## orthorhombic Ti8Rh7Al15 (space group Imm2)
DFT (r2SCAN) results
N(EF): 0.54 per eV per atom

## tetragonal FrBi4F13 (space group I-4)
r2SCAN shifted to the HSE06 gap+SOC results
static index of refraction (electronic only): 1.76
electronic contribution to the dielectric constant: 3.11
n(589 nm): 1.79
optical birefringence (λ → ∞): 0.007
birefringence (λ = 589 nm): 0.006
Abbe no.: 37

## rhombohedral Ba2MgGa (space group R3m)
r2SCAN+rVV10 results
N(EF): 0.63 per eV per atom

## triclinic Ni2CuZn9 (space group P-1)
DFT (r2SCAN) results
absorptive part of the interband relative permittivity at 0.5 eV: 122
absorptive part of the interband relative permittivity at 0.75 eV: 54
absorptive part of the interband relative permittivity at 1 eV: 27
absorptive part of the interband relative permittivity at 1.25 eV: 16
absorptive part of the interband relative permittivity at 1.5 eV: 14
absorptive part of the interband relative permittivity at 2 eV: 22